With PET-OMat-S (machine-learned potential), we obtain for AgCu<sub>2</sub>Sb (silver copper antimonide) (P-6m2) a shear modulus (Hill average) of 10.33 GPa, a Young's modulus (Hill average) of 29.79 GPa, an elastic constant C11 of 97.06 GPa, an elastic constant C12 of 94.00 GPa, an elastic constant C13 of 66.87 GPa and an elastic constant C33 of 128.5 GPa.
Calculations on YLuP2O8 (I-4m2) with DFT-PBE yield a shear modulus (Hill average) of 63.33 GPa, a Young's modulus (Hill average) of 164.6 GPa, a highest zone-centre vibration of the computed cell of 1024 cm⁻¹, a Poisson's ratio (Hill average) of 0.299, a longitudinal speed of sound in a polycrystal of 6.522 km/s and a transverse speed of sound in a polycrystal of 3.491 km/s.